Compound	Symmetry	Functional	Result
tetragonal Ta5Mn4Ni	P4/mmm	r²SCAN	elastic constant (C11) 435 GPa; elastic constant (C12) 138 GPa; elastic constant (C13) 166 GPa; elastic constant (C33) 404 GPa; elastic constant (C44) 91.7 GPa; elastic constant (C66) 92.1 GPa
monoclinic FeIr2	Cm	r²SCAN	elastic constant (C11) 488 GPa; elastic constant (C12) 166 GPa; elastic constant (C13) 198 GPa; elastic constant (C22) 539 GPa; elastic constant (C23) 186 GPa; elastic constant (C33) 480 GPa
hexagonal Hf6IrIn2	P-62m	r²SCAN	elastic constant (C11) 185 GPa; elastic constant (C12) 106 GPa; elastic constant (C13) 86.0 GPa; elastic constant (C33) 181 GPa; elastic constant (C44) 80.3 GPa
Y2IrSi	P21/m	r²SCAN	elastic constant (C46) -1.9 GPa
monoclinic Ca3In2P4	C2/c	r²SCAN	elastic constant (C11) 99.4 GPa; elastic constant (C12) 31.6 GPa; elastic constant (C13) 27.5 GPa; elastic constant (C22) 119 GPa; elastic constant (C23) 46.7 GPa; elastic constant (C33) 45.9 GPa
triclinic CuTi3V2(PO4)6	P1	r2SCAN+U	elastic constant (C24) -18.3 GPa; elastic constant (C25) 3.3 GPa; elastic constant (C26) -12.0 GPa; elastic constant (C34) 2.9 GPa; elastic constant (C35) -12.2 GPa; elastic constant (C36) -2.3 GPa
β-LiVO(PO4)	-	r2SCAN+U	elastic constant (C11) 131 GPa; elastic constant (C12) 69.8 GPa; elastic constant (C13) 71.3 GPa; elastic constant (C22) 301 GPa; elastic constant (C23) 71.3 GPa; elastic constant (C33) 180 GPa
tetragonal LaPd2GeSb	P4/nmm	r²SCAN	elastic constant (C11) 164 GPa; elastic constant (C12) 71.8 GPa; elastic constant (C13) 89.7 GPa; elastic constant (C33) 158 GPa; elastic constant (C44) 37.3 GPa; elastic constant (C66) 30.9 GPa
monoclinic Ba3Mg2Au4	C2/m	r²SCAN	elastic constant (C11) 37.2 GPa; elastic constant (C12) 36.0 GPa; elastic constant (C13) 29.2 GPa; elastic constant (C22) 60.2 GPa; elastic constant (C23) 27.8 GPa; elastic constant (C33) 62.4 GPa
orthorhombic Sr2Pd3P3	Immm	r²SCAN	elastic constant (C44) 47.4 GPa; elastic constant (C55) 57.6 GPa; elastic constant (C66) 45.4 GPa
Sc8RuAg2	C2/m	r²SCAN	elastic constant (C11) 122 GPa; elastic constant (C12) 50.5 GPa; elastic constant (C13) 59.7 GPa; elastic constant (C22) 130 GPa; elastic constant (C23) 52.7 GPa; elastic constant (C33) 126 GPa
triclinic PbBi6O4(PO4)4	P-1	r²SCAN	elastic constant (C11) 149 GPa; elastic constant (C12) 25.4 GPa; elastic constant (C13) 49.5 GPa; elastic constant (C22) 121 GPa; elastic constant (C23) 44.5 GPa; elastic constant (C33) 101 GPa